DFT results

[DFT-PBEsol] cubic CaTiO3 (Pm-3m): G_Hill = 110.8 GPa, E_VRH = 278.1 GPa, C11 = 366.2 GPa, C12 = 100.8 GPa, C44 = 98.22 GPa [measured: CaTiO3 (perovskite, Pnma): shear modulus = 104 GPa (isotropic aggregate)]
[revPBE] Mo3W5N8 (P-3m1) (remark: doubtful: it includes the strain energy of another functional's geometry): ΔE_f = -0.13 eV atom⁻¹
[r2SCAN+D3(BJ)] ScInN2 (Pmn21), +2.4% uniaxial strain along [001]: lowest optical phonon frequency at Γ (imaginary shown as negative) = 94.92 cm-1, average high-frequency dielectric constant = 6.357, n_∞ (orientational average) = 2.521
[DFT-r2SCAN] HfSnTe2Se2 (C2), -0.75% uniaxial strain along [100]: volume = 36.6 Å^3/atom
[HSE06@PBE] InGaS2 (I222): calculated band gap = 0.75 eV
[DFT-PBE] RhCo (P-6m2), -2.4% biaxial strain in the (10-10) plane: N(E) within ~0.2 eV of E_F = 1.153 states/eV per atom, Fermi velocity averaged over the Fermi surface = 3.457 10⁵ m/s, spin polarization around the Fermi energy = -2.34 %, maximum atom-resolved spin moment = 1.895 μ_B
[PBE+rVV10L] CeNiSi2 (Cmcm), -3% biaxial strain in the (001) plane, other dimensions held: N(E) within ~0.2 eV of E_F = 0.945 states/eV per atom
[DFT-PBEsol] Ga3AlO6 (R3): directionally averaged hole effective mass (harmonic mean) = 1.454 mₑ
[DFT-r2SCAN] cadmium diiodide, freestanding sheet, +2% biaxial strain in its plane: mean NN distance = 3.034 angstrom, distance between the outermost atomic planes = 3.365 angstrom, smallest first-neighbour distance of iodine = 3.034 angstrom, maximum first-shell I–neighbour separation r_max = 3.034 angstrom
[MACE-MPA-0 (machine-learned potential)] EuVO2S (P4/mmm): C44 = 23.40 GPa, polycrystalline Poisson's ratio ν (Hill average) = 0.303, longitudinal wave velocity of the polycrystalline aggregate = 5.615 km/s, polycrystalline transverse sound velocity = 2.985 km/s, elastic-constant Debye temperature T_D = 397.6 K
[DFT-PBEsol] VRuSi (F-43m): bulk modulus B = 197 GPa
[DFT-PBE] Y4As2Se3 (P-6m2): bulk modulus B = 56 GPa
[WC] Ba3ZrTi2O9 (P4/mmm), -2.4% biaxial strain in the (001) plane: directionally averaged hole effective mass (harmonic mean) = 1.166 mₑ
[DFT-r2SCAN] La2Y2Si3 (P-6m2), at 1.5 GPa: N(E) within ~0.2 eV of E_F = 0.967 states/eV per atom
[DFT-PBE] A15 Mo3Ga, +2.25% biaxial strain in the (001) plane: calculated band gap = 0.00 eV [measured: unstrained Mo3Ga (A15, Pm-3n): band gap = 0 eV (a metal, no gap)]
[PET-OMat-S (machine-learned potential)] TaIrV (Pnma): lowest optical phonon frequency at Γ (imaginary shown as negative) = 50.81 cm-1
[DFT-r2SCAN] SnGe2Si3N8 (C2), -2.4% biaxial strain in the (001) plane: E_strain = 19.44 meV atom⁻¹, average in-plane stress (tensile positive) = -11.71 GPa
[DFT-PBEsol] CdTi4P4S (I4/mmm): C33 = 290.2 GPa, C44 = 6.52 GPa
[PET-OMAD-S (machine-learned potential)] TiNbC2 (R-3m): volume = 10.5 Å^3/atom
[DFT (LDA)] In3GaN4 (Pm): calculated band gap = 0.15 eV
[DFT-PBE] rock-salt TiN (Fm-3m): N(E) within ~0.2 eV of E_F = 0.424 states/eV per atom, Fermi velocity averaged over the Fermi surface = 7.038 10⁵ m/s
[DFT-PBE] MnGe4Se2Te3 (I4mm), +1% uniaxial strain along [001]: uniaxial tensile stress (negative in compression) = 0.673 GPa
[DFT-PBE] WGeSi (I4mm), +0.75% biaxial strain in the (001) plane: a = 3.310 angstrom, unit cell dimension c = 8.056 angstrom, mass density = 10.71 g/cm³, mean NN distance = 2.646 angstrom, smallest first-neighbour distance of germanium = 2.636 angstrom, maximum first-shell Ge–neighbour separation r_max = 2.723 angstrom
[DFT-PBE] indium monoantimonide (Pmmn): N(E) within ~0.4 eV of E_F = 0.452 states/eV per atom